hexagonal Mg3Y3PdCu2 in P-62m, (10-10) facet, thickness t = 6.4 Å by vdW-DF2 (remark: doubtful: it includes the strain energy of another functional's geometry) => E_surf 1.17 J m⁻²
tetragonal Nb6MoRu in I4/mmm, (100) facet, thickness t = 11.3 Å by HSE06 => density of states within about 0.2 eV of the Fermi energy 0.706 states/eV per atom
monoclinic AgInSO in P2/m by PBEsol (remark: doubtful: the cell and its end members may not have kept one structure) => ΔE_mix vs. R-3m AgInO2 and R-3m AgInS2 103.5 meV atom⁻¹
rhombohedral Rb2MnHgCl6 in R-3 by HSE12s (remark: not the ground state) => max. atomic spin moment m_s 4.619 Bohr magnetons